| compound | symmetry | case | theory | remark | result |
|---|---|---|---|---|---|
| Ag2MgSnSe4 | I-42m | holes | r2SCAN + spin-orbit coupling | The undoped crystal's own electrons and holes change the coefficient by 10 μV/K or more up to 10¹⁸ per cm³ at 600 K and up to 10¹⁹ at 900 K, and the second set's often at heavier doping and lower temperature too. Those values, of which some even have their sign reversed, hang on the gap, and on giving electrons and holes the same relaxation time. r2SCAN usually makes a gap too narrow. HSE06 gives these bands a gap of 0.97 eV | highest power factor over relaxation time (300 K) 13 ×10¹⁰ W/(m K² s); highest power factor over relaxation time (600 K) 42 ×10¹⁰ W/(m K² s); highest power factor over relaxation time (900 K) 63 ×10¹⁰ W/(m K² s) |
| ordered Mg0.5Hg0.5Te | P-4m2 | holes | r2SCAN + spin-orbit coupling | The undoped crystal's own electrons and holes change the coefficient by 10 μV/K or more up to 10¹⁸ per cm³ at 900 K, and the second set's often at heavier doping and lower temperature too. Those values hang on the gap, and on giving electrons and holes the same relaxation time. r2SCAN usually makes a gap too narrow. HSE06 gives these bands a gap of 1.13 eV | highest power factor over relaxation time (300 K) 6.4 ×10¹⁰ W/(m K² s); highest power factor over relaxation time (600 K) 19 ×10¹⁰ W/(m K² s); highest power factor over relaxation time (900 K) 37 ×10¹⁰ W/(m K² s) |
| TaN | I41md | electrons | r2SCAN + spin-orbit coupling | The undoped crystal's own electrons and holes change the coefficient by 10 μV/K or more up to 10¹⁸ per cm³ at 600 K and up to 10¹⁹ at 900 K, and the second set's often at heavier doping and lower temperature too. Those values, of which some even have their sign reversed, hang on the gap, and on giving electrons and holes the same relaxation time. r2SCAN usually makes a gap too narrow. HSE06 gives these bands a gap of 0.75 eV | highest power factor over relaxation time (with a coefficient of at least 100 microvolt per K, 300 K) 16 ×10¹⁰ W/(m K² s) |
| Ag2HgSnTe2Se2 | C2 | electrons | HSE06 + spin-orbit coupling | - | highest power factor over relaxation time (with a coefficient of at least 100 microvolt per K, 300 K) 0.95 ×10¹⁰ W/(m K² s); highest power factor over relaxation time (with a coefficient of at least 100 microvolt per K, 600 K) 2.6 ×10¹⁰ W/(m K² s) |